{"compound": "TaOsSb", "space_group": "F-43m", "method": "PBEsol", "electron effective mass [m_e]": 0.31}
{"compound": "Pd3Ag2Sn", "space_group": "Cmmm", "system": "(010) surface, 6.1 Å film", "method": "MGGAC", "density of states within about 0.2 eV of the Fermi level [states/eV per atom]": 0.278}
{"compound": "AgBi2SbTe4", "space_group": "I4/mmm", "method": "PBEsol", "volume [Å³/atom]": 30.1}
{"compound": "B1 ThC", "system": "substitutional phosphorus on the carbon site (PC), 1 in 16", "method": "r2SCAN", "substitution energy [eV]": -2.05}
{"compound": "Mo2Pd3", "space_group": "I4/mmm", "system": "(110) slab, 7.7 Å film", "method": "r2SCAN", "surface energy [J/m2]": 2.22}
{"compound": "Yb4Rh7As6", "space_group": "Im-3m", "system": "neutral Yb vacancy, 34-atom cell, from the pure elements", "method": "r2SCAN", "remark": "doubtful", "formation energy [eV]": 3.94}
{"compound": "CaMg3Cu3", "space_group": "P63/m", "system": "(0001) slab, 10.6 Å film", "method": "r2SCAN+D3(BJ)-ATM", "density of states within about 0.2 eV of the Fermi level [states/eV per atom]": 0.409}
{"compound": "Au3CuIn", "space_group": "P21/c", "system": "(001) surface, 16.6 Å film", "method": "BEEF-vdW", "work function [eV]": 4.74}
{"compound": "PdCuGaO4", "space_group": "Imma", "system": "Sn substituting for Pd, 1 in 4", "method": "HSE06", "calculated widest gap near the Fermi level [eV]": 1.050, "calculated gap between filled and empty levels [eV]": 1.050}
{"compound": "Zr3RuFe2", "space_group": "P4/mmm", "system": "neutral zirconium-site vacancy (VZr) (14-fold site), 24-atom cell", "method": "PBEsol+DMFT", "largest lasting moment of a d shell in the paramagnet [μB]": 0.346, "largest instantaneous moment of a d shell [μB]": 1.738}
{"compound": "ordered Hf0.5Zr0.5V2", "space_group": "F-43m", "system": "neutral zirconium-site vacancy (v_Zr), 24-atom cell, from the pure elements", "method": "HSE06", "remark": "doubtful: it includes the strain energy of another functional's geometry", "formation energy [eV]": 2.22}
{"compound": "α-Cu3V2O8", "space_group": "P-1", "system": "substitutional carbon on the oxygen site (C_O) (site 2 of 4), 1 in 16", "method": "HSE06", "calculated gap between filled and empty levels [eV]": 1.659, "net spin moment of the cell [μB]": 4, "largest spin moment on one atom [μB]": 0.770}
{"compound": "AgCu2SbSe4", "space_group": "I-42m", "system": "substitutional gold on the silver site (AuAg), 1 in 4", "method": "r2SCAN", "density of states within about 0.4 eV of the Fermi level [states/eV per atom]": 0.256}
{"compound": "HgCrF6", "space_group": "R-3", "system": "substitutional cadmium on the mercury site (CdHg), 1 in 4", "method": "revPBE0", "remark": "doubtful", "calculated widest gap near the Fermi level [eV]": 3.628}
{"compound": "ordered Ba0.8Ca0.2Te", "space_group": "R-3m", "method": "r2SCAN", "electron effective mass [m_e]": 0.38}
{"compound": "In8PCAs6", "space_group": "P1", "system": "close pair", "method": "HSE06", "remark": "doubtful: it includes the strain energy of another functional's geometry", "interaction energy of the pair (negative for attraction) [eV]": -0.008}